Simulation summary

Al$_2$PtCo$_3$Ir$_2$ [Pmmm] (under biaxial strain of +0.5% in the (001) plane) was studied in HSE, where its D(E) averaged from about 0.2 eV below to about 0.2 eV above E$_F$ equals 0.253 states/eV per atom, its near-E$_F$ spin polarization equals -26.80 % and its max. atomic spin moment m$_s$ equals 2.147 μ_B. LuNiPb [P63mc] (at 4 GPa) was studied in optB88-vdW, where its D(E) averaged from about 0.2 eV below to about 0.2 eV above E$_F$ equals 0.726 states/eV per atom. Al$_4$CoIr$_5$ [P4/mmm] was studied in OFR2, where its D(E) averaged from about 0.2 eV below to about 0.2 eV above E$_F$ equals 0.394 states/eV per atom, its near-E$_F$ spin polarization equals -45.81 % and its max. atomic spin moment m$_s$ equals 2.020 μ_B. Within SCAN+rVV10, ZrW2C2 [Immm] is found to have a D(E) averaged from about 0.2 eV below to about 0.2 eV above E$_F$ of 0.448 states/eV per atom. Within DFT-LDA, Cu$_2$SrO$_3$ [Cmmm] (-3% uniaxial deformation along [001]) is found to have a D(E) averaged from about 0.2 eV below to about 0.2 eV above E$_F$ of 0.307 states/eV per atom. Within r²SCAN, MnGeS$_4$ [C2/m] is found to have a D(E) averaged from about 0.2 eV below to about 0.2 eV above E$_F$ of 0.115 states/eV per atom, a near-E$_F$ spin polarization of 11.04 % and a max. atomic spin moment m$_s$ of 3.065 μ_B. Within MS2, rock-salt niobium carbide [Fm-3m] (under +3.38% shear between [110] and [001]) (remark: doubtful: the differences between the cells may be largely numerical noise or rounding) is found to have a D(E) averaged from about 0.2 eV below to about 0.2 eV above E$_F$ of 0.352 states/eV per atom and a ⟨v$_F$⟩ of 8.275 10⁵ m/s. MoTiN [I4$_1$md] (+2% uniaxial deformation along [110]) was studied in GGA-PBEsol, where its D(E) averaged from about 0.2 eV below to about 0.2 eV above E$_F$ equals 0.814 states/eV per atom, its strain energy per atom equals 3.875 meV per atom and its longitudinal stress in uniaxial tension (+) or compression (−) equals 5.511 GPa. Within PBEsol+SOC, EuCo$_4$P$_3$ [P4/mmm, #123] is found to have a D(E) averaged from about 0.2 eV below to about 0.2 eV above E$_F$ of 0.675 states/eV per atom, a max. atomic spin moment m$_s$ of 6.416 μ_B and a largest single-atom μ$_{orb}$ (magnitude) of 0.351 μ_B. Within WC, V3Al [Pm-3n] (+1% biaxial strain in the (001) plane) is found to have a D(E) averaged from about 0.2 eV below to about 0.2 eV above E$_F$ of 1.730 states/eV per atom. Within HSE, FeTaSc$_2$ [Imm2] is found to have a D(E) averaged from about 0.2 eV below to about 0.2 eV above E$_F$ of 0.390 states/eV per atom, a ⟨v$_F$⟩ of 4.416 10⁵ m/s, a Voigt–Reuss–Hill shear modulus of 81.29 GPa, a Hill-averaged Young's modulus of 198.2 GPa, a ν$_H$ of 0.219 and a polycrystalline longitudinal sound velocity of 5.490 km/s. Pd$_2$CaSiP [I4mm] was studied in HSE, where its D(E) averaged from about 0.2 eV below to about 0.2 eV above E$_F$ equals 0.307 states/eV per atom. Within GGA-PBEsol, VFe2Al [Fm-3m] (+0.5% biaxial strain in the (001) plane) is found to have a D(E) averaged from about 0.2 eV below to about 0.2 eV above E$_F$ of 0.106 states/eV per atom, a strain energy per atom of 0.835 meV per atom and an average in-plane stress (tensile positive) of 2.449 GPa. Within DFT-LDA, AlPtSr$_2$ [R3m] (+2.4% biaxial (0001) strain at constant perpendicular cell length) is found to have a D(E) averaged from about 0.2 eV below to about 0.2 eV above E$_F$ of 0.835 states/eV per atom and a ⟨v$_F$⟩ of 4.217 10⁵ m/s. Within GGA-PBEsol, AuCu [Pm-3m] (-1.2% biaxial strain in the (001) plane) is found to have a D(E) averaged from about 0.2 eV below to about 0.2 eV above E$_F$ of 0.303 states/eV per atom, a ⟨v$_F$⟩ of 10.78 10⁵ m/s and an average in-plane stress (tensile positive) of 0.950 GPa. Au4Ag4Ge [I4/mmm] was studied in GGA-PBEsol, where its D(E) averaged from about 0.2 eV below to about 0.2 eV above E$_F$ equals 0.297 states/eV per atom.